DFT results

crystal, space group, method, ε_2^inter(3 eV), ε_2^inter(5 eV)
I2PZr2, No. 164, r2SCAN+rVV10, 4.5, 7.2